* monoclinic B2 Ba2 Ca1 S6 (C2/m), (100) face, 9.9 Å film: hybrid DFT (HSE06) surface energy per unit area 0.45 J/m^2
* cubic Ge1 Pt1 Sn1 (F-43m), (110) face, 6.6 Å film: HISS (remark: doubtful: it includes the strain energy of another functional's geometry) surface energy per unit area 0.84 J/m^2
* orthorhombic In1 Ni2 Zr2 (Cmmm), (100) face, 7.8 Å film: PET-OMat-S (machine-learned potential) surface energy per unit area 1.69 J/m^2
* Hf4SnGe (P4/mcc), (101) surface, 4.2 Å film: DFT (LDA) (remark: doubtful: it includes the strain energy of another functional's geometry) surface energy per unit area 2.06 J/m^2
* tetragonal Ag5 Sc1 Y4 (P4/mmm), (110) face, 9.9 Å film: DFT (PBEsol) surface energy per unit area 1.13 J/m^2
* monoclinic Fe1 O1 Se1 (P21/c), (010) face, 5.2 Å film: DFT (r2SCAN) (remark: doubtful: it includes the strain energy of another functional's geometry) surface energy per unit area 0.33 J/m^2
* Pd2In (Pnma), (010) surface, 8.4 Å film: DFT (PBEsol) surface energy per unit area 1.46 J/m^2
* rhombohedral Ag1 La1 Mg1 Pd1 (R3m), (11-20) face, 9.3 Å film: PET-OMAD-S (machine-learned potential) surface energy per unit area 0.87 J/m^2